DFT results

According to HSE06 at r²SCAN's lattice, Mg on Si's site next to Ti on Si's site in beta-Si3N4 in P63/m (charge -2, C1 symmetry, local vibrational mode: the highest of 4, mostly of atoms other than the defect's Mg) has a harmonic wavenumber of 1210 cm-1.

At the HISS + transition-state theory with a kT/h prefactor level, oxygen vacancy near the SiO2/Si(001) interface (0.0 Å into the Si from interface 1, total charge +1, reaction: Si-H-Si → Si-Si + H on a nearby anion) (remark: one path at one site in one model; more than one step, with one saddle converged; not checked against measurements) shows a log10 of the zero-point-corrected forward rate per second (at 125 °C) of -7.2, a log10 of the zero-point-corrected forward rate per second (at 400 °C) of 1.3, a log10 of the zero-point-corrected reverse rate per second (at 125 °C) of -2.1 and a log10 of the zero-point-corrected reverse rate per second (at 400 °C) of 4.3.

According to GGA-PBEsol, wurtzite GaN with 8.33% Mg and 8.33% Ge on the cation sublattice (stress-free, one quasi-random Ga40Mg4Ge4N48 cell, single domain) (remark: the same calculation in r2SCAN+rVV10 missed its lab check) has a piezoelectric constant d33 of 3.1 pm/V, a piezoelectric constant d31 of -1.6 pm/V, a piezoelectric constant d15 of -3.5 pm/V and a piezoelectric constant d33,f of a clamped film (along c) of 2.23 pm/V.

At the ωB97X-D3(BJ) level, the reactant complex of the gas-phase ligand exchange Ir(EtCp)(chd) + Al(CH3)3 → Ir(CH3)(chd) + Al(EtCp)(CH3)2 (singlet; chd: 1,3-cyclohexadiene) shows an entropy at 298 K and 1 bar relative to the separated reactants of -196.1 J/(mol K), a Ir-Al distance (additional bond between the two reactants) of 3.02 Å, a Ir-Al Mayer bond order (additional bond between the two reactants) of 0.14 and a total Hirshfeld charge on the first reactant's atoms of 0.29 e.

At the transition-state theory on r²SCAN+rVV10 level, the reaction MoOCl4 → MoCl4* + O* at a full inhibitor layer of aniline (bound by aniline → C6H6N* + ½ H2; 2.6 per nm²) on clean Mo(110) (1.54 nm² cell, gas at 10 Pa) (remark: not checked against measurements; each molecule is taken to wait as the bound ion; from a constrained structure, not a true saddle; the adsorbed precursor is ionized, so this holds only at about one per cell; with estimated vibrations) shows a Arrhenius activation energy of the reaction from the adsorbed state (400 °C) of 1.43 eV, a log10 of the prefactor of the reaction from the adsorbed state in s⁻¹ (400 °C) of 12.2, a log10 of the rate constant of the reaction from the adsorbed state in s⁻¹ (400 °C) of 1.5 and a log10 of the forward rate per site in s⁻¹, ignoring the reverse reaction (400 °C) of 1.5.

According to r²SCAN+rVV10, OH on clean Co(0001) (coverage 1.19 per nm², intact) (remark: this method missed its lab check) has an adsorption energy (negative if bound) of -3.78 eV.

According to HSE06 on r²SCAN geometries, a Zn atom (bonded to 4 O; 3.90 Å from the defect) at an O vacancy (charge 0; the missing O was bonded to 2 In and 2 Zn; nearest metals Zn at 1.6 Å, Zn at 1.9 Å, In at 2.1 Å, In at 2.5 Å and Ga at 3.4 Å) in amorphous In-Ga-Zn oxide (In:Ga:Zn = 2:1:1) (remark: such values missed their lab check; a learned potential made the glass) has a quadrupole coupling C_Q of ⁶⁷Zn of 14.4 MHz.

According to harmonic transition-state theory on optB88-vdW//rev-vdW-DF2, the reaction COOH* → CO2* + H* on Al-terminated RuAl(100) (remark: the same calculation in rev-vdW-DF2 missed its lab check on barriers) has a log10 of the forward rate constant in s⁻¹ (200 °C) of -0.9, a log10 of the forward rate constant in s⁻¹ (300 °C) of 1.4, a log10 of the forward rate constant in s⁻¹ (400 °C) of 3.1 and a log10 of the backward rate constant in s⁻¹ (300 °C, per site at unit coverages) of -5.4.

At the B2GP-PLYP-D3(BJ)//ωB97X-D3(BJ) level, the gas-phase ion-pair formation e⁻ + GeH3Me → GeH2Me⁺ + H⁻ + e⁻ (remark: not checked against measurements) shows a thermochemical threshold energy at 0 K of 10.27 eV.

According to r²SCAN+rVV10, monoclinic (P21/c) HfO2 with Y on 18.8% of the cation sites and compensating vacancies on 4.69% of the O sites (stress-free, one quasi-random Hf26Y6O61 cell) has a monoclinic angle of 98.6 degrees and a volume per cation site of 35.29 Å³.

At the PBE0-D3(BJ) on r²SCAN+rVV10 geometries level, the reaction Si-N + NH3 → Si-NH2 + H-N of one molecule with one Si-N bond in amorphous SiCN:H dielectric whose H atomic fraction is 39% (represented by Si36N22C28H54) (at one 1.72 Å bond picked as typical, with the attacked Si bonded to 3 N and 1 C, and the leaving N to 1 H and 2 Si at angles of 118° and 128° to the bond) (remark: the glass is a bond-switching model) shows a theoretical gap of the cell at Γ (before the molecule comes) of 5.67 eV, a theoretical gap of the cell at Γ (with the molecule beside it, before it reacts) of 5.61 eV and a theoretical gap of the cell at Γ (in the product) of 5.74 eV.

According to ωB97X-D3(BJ), gaseous YCl2Br⁺ (doublet, cation of: bromodichloroyttrium) has a zero-point energy of 0.079 eV.

At the r²SCAN level, polar orthorhombic HfO2 (space group Pca2_1) with 3.12% of the cations replaced by Y and 3.12% by Nb (stress-free, one quasi-random Hf30YNbO64 cell, single domain, axis 1 the long one and 3 along the polarization as counted from fluorite) (remark: not checked against measurements) shows a piezoelectric constant e33 of -1.31 C/m², a piezoelectric constant e31 of -1.99 C/m², a piezoelectric constant e32 of -1.51 C/m², a piezoelectric constant e15 of -0.31 C/m² and a piezoelectric constant e24 of 0.66 C/m².

According to r²SCAN+rVV10, EtOH adsorbed on hydroxylated monoclinic HfO2(-111), with 2.3 terminal OH, 2.3 bridging OH and 2.3 H2O per nm² (coverage 0.76 per nm², intact) has a shortest bond from adsorbate O to surface Hf of 2.30 Å, a largest change in O-H bond length on adsorption of 0.019 Å and a largest change in C-O bond length on adsorption of 0.016 Å.

At the r²SCAN+rVV10 level, the P21/c monoclinic phase of Hf0.5Zr0.5O2 with Be dopants at 3.12% of cation sites and charge-neutralizing O vacancies at 1.56% of sites (clamped to the polar phase's (001) plane at -2% biaxial strain, in its own lowest orientation, one quasi-random Zr16Hf15BeO63 cell) (remark: not checked against measurements) shows a theoretical band gap (counting any defect levels) of 4.1 eV.

According to transition-state theory on r²SCAN+rVV10 (no better than guessing on published processes), the initial uptake of tetraisopropoxohafnium with no inhibitor on clean (111) surface of copper in comparison with amorphous Ta2O5 bearing 4.7 OH per square nanometer (precursor at 10 Pa) (remark: this method missed its lab check on sticking probabilities; first steps on ideal surfaces, not a film's selectivity; one patch of a glass that a learned potential made; the slab has a lower form; this approach missed its lab check on selectivity; uptake on Cu(111) may be too high; uptake on Ta2O5 may be too high) has a log10 of the uptake rate on Cu(111) over that on Ta2O5 (150 °C) of 0.0, a log10 of the uptake rate on Cu(111) over that on Ta2O5 (250 °C) of 0.0 and a log10 of the uptake rate on Cu(111) over that on Ta2O5 (350 °C) of -0.1.